Simulation summary

- VWMo6 (Cmmm): r2SCAN meta-GGA optical reflectivity R at 450 nm 58 %, optical reflectivity R at 550 nm 57 %, optical reflectivity R at 633 nm 60 %, optical reflectivity R at 650 nm 61 %
- CuPt2La (R-3m, rhombohedral): r2SCAN meta-GGA optical reflectivity R at 450 nm 53 %, optical reflectivity R at 550 nm 55 %, optical reflectivity R at 633 nm 57 %, optical reflectivity R at 650 nm 58 %
- Ti2CBi (Pmmn): r2SCAN+rVV10 optical reflectivity R at 450 nm 48 %, optical reflectivity R at 550 nm 48 %, optical reflectivity R at 633 nm 46 %, optical reflectivity R at 650 nm 47 %
- BaLaSe2 (P63/mmc): r2SCAN+rVV10 optical reflectivity R at 450 nm 12 %, optical reflectivity R at 550 nm 10 %, optical reflectivity R at 633 nm 12 %, optical reflectivity R at 650 nm 13 %
- GaRhNb (P-62m, hexagonal): r2SCAN meta-GGA optical reflectivity R at 450 nm 53 %, optical reflectivity R at 550 nm 58 %, optical reflectivity R at 633 nm 58 %, optical reflectivity R at 650 nm 58 %
- NaTl-type ZnLi: r2SCAN meta-GGA optical reflectivity R at 450 nm 76 %, optical reflectivity R at 550 nm 90 %, optical reflectivity R at 633 nm 92 %, optical reflectivity R at 650 nm 92 %
- Mg2Rh (I4/mmm): r2SCAN meta-GGA optical reflectivity R at 450 nm 41 %, optical reflectivity R at 550 nm 58 %, optical reflectivity R at 633 nm 59 %, optical reflectivity R at 650 nm 60 %
- Ti2VRu3 (P4/mmm): r2SCAN meta-GGA optical reflectivity R at 450 nm 62 %, optical reflectivity R at 550 nm 64 %, optical reflectivity R at 633 nm 59 %, optical reflectivity R at 650 nm 58 %